Calculated properties

Q: What does DFT (r2SCAN) give for the neutral In vacancy (site 1 of 3) in In<sub>5</sub>Al (space group No. 65) (36-atom cell)?
A: The mean outward relaxation of the nearest neighbours around the defect is -0.165 angstrom and the max. displacement of host atoms is 0.977 angstrom.